Simulation summary

orthorhombic silver sulfate in Fddd
functional: DFT (r2SCAN)
longest S–X distance (X = first-shell neighbor): 1.484 Å

MnS2 in Pnma, +1.6% biaxial strain in the (001) plane
functional: DFT-PBEsol
longest S–X distance (X = first-shell neighbor): 2.324 Å
out-of-plane strain normal to (001): -1.448 %

barium zinc oxysulfide (BaZnOS) in Cmcm, ε_biax = +3.6% in the (100) plane
functional: DFT-PBEsol
longest S–X distance (X = first-shell neighbor): 2.306 Å
out-of-plane strain normal to (100): -1.926 %

W₃MoS₄Se₄ in Pmm2, P = 1 GPa
functional: rev-vdW-DF2
longest S–X distance (X = first-shell neighbor): 2.430 Å
ΔV/V_0: -2.106 %

Mn2ZnS3 in Immm, +4.5% uniaxial strain along [001]
functional: DFT-PBEsol
remark: not the ground state
longest S–X distance (X = first-shell neighbor): 2.544 Å
mean transverse normal strain: -0.922 %

ordered SnS₀.₅Se₀.₅ in Pmn2₁, +1% [001] uniaxial strain
functional: rev-vdW-DF2
longest S–X distance (X = first-shell neighbor): 2.707 Å
mean transverse normal strain: -0.297 %

YCuOS in Pmm2
functional: DFT-PBEsol
longest S–X distance (X = first-shell neighbor): 2.320 Å

alpha-cobalt sulfate, ε_biax = -1.2% in the (100) plane
functional: DFT (r2SCAN)
longest S–X distance (X = first-shell neighbor): 1.495 Å
out-of-plane strain normal to (100): 0.761 %